DFT results

PuLiBr₆ in C2/m was studied in r2SCAN+rVV10, where its shortest Pu–Br bond length equals 2.66 Å and its shortest Li–Br bond length equals 2.67 Å.

Within r2SCAN+rVV10, RbGeI3 in Pnma is found to have a m_e* of 0.51 m_0.

PbTlKS₂ in C2/m was studied in r2SCAN+rVV10, where its mean atoms-in-molecules (AIM) basin volume for K equals 20.2 Å3, its mean atoms-in-molecules (AIM) basin volume for Tl equals 37.4 Å3, its mean atoms-in-molecules (AIM) basin volume for Pb equals 32.9 Å3 and its mean atoms-in-molecules (AIM) basin volume for S equals 31.8 Å3.

Bi₂AgCuMg₂ in Pm was studied in r²SCAN, where its per-atom electron population of the occupied Cu(3d) states equals 9.8, its occupied Cu 3d band center relative to the Fermi level equals -3.58 eV, its per-atom electron population of the occupied Ag(4d) states equals 9.8, its occupied Ag 4d band center relative to the Fermi level equals -5.85 eV, its per-atom electron population of the occupied Bi(6s) states equals 1.9 and its occupied Bi 6s band center relative to the Fermi level equals -11.49 eV.